Calculated properties

Q: What does PBEsol give for TaMo3C4 [Pm-3m] (remark: doubtful: the cell and its end members may not have kept one structure)?
A: The energy of mixing from TaC and MoC in the Fm-3m structure is 4.824 meV/atom.